Calculated properties

transition-state theory on r2SCAN+rVV10 predicts that the reaction Si-H* + TaCl5 → Si-TaCl4* + HCl (ligand exchange on a hydrogen-ended surface) on Si(100)-2×1 fully terminated by H–Si–Si–H dimers (simulation cell of area 1.18 nm²) (remark: not checked against measurements) has a base-10 logarithm of the forward reaction rate constant (s⁻¹) from the adsorbed complex at 300 °C of 1.4 and a base-10 logarithm of the forward reaction rate constant (s⁻¹) from the adsorbed complex at 400 °C of 3.2.
transition-state theory on r2SCAN+rVV10 gives the reaction Si-H* + ZnEt2 → Si-ZnEt* + C2H6 (ligand exchange on a hydrogen-ended surface) on Si0.5Ge0.5(100)(2×1)-H with all dimer atoms singly H-terminated (surface supercell of 1.22 nm²) (remark: not checked against measurements; one random arrangement of the alloy) a log10 of the surface reaction rate constant in s⁻¹, starting from the adsorbed state, at 100 °C of -4.4, a log10 of the surface reaction rate constant in s⁻¹, starting from the adsorbed state, at 200 °C of -0.7, a log10 of the surface reaction rate constant in s⁻¹, starting from the adsorbed state, at 300 °C of 1.7 and a log10 of the surface reaction rate constant in s⁻¹, starting from the adsorbed state, at 400 °C of 3.4.
transition-state theory on rev-vdW-DF2//r2SCAN+rVV10 gives the etch step (*O)3Si(OH) + HF(g) + H2O(g) → (*O)2SiF(OH) + *OH + H2O(g) (HF breaking the Si-O back bond, with H2O as the proton's relay) on α-cristobalite SiO2(101) with 4.9 single Si-OH groups per nm² (cell area 1.63 nm²) (remark: r2SCAN+rVV10 missed its lab check on barriers; the products lie above the transition state) a log10 of the surface reaction rate constant in s⁻¹ at 25 °C, from the adsorbed state of -7.3, a log10 of the surface reaction rate constant in s⁻¹ at 250 °C, from the adsorbed state of 0.7 and a log10 of the surface reaction rate constant in s⁻¹ at 600 °C, from the adsorbed state of 4.9.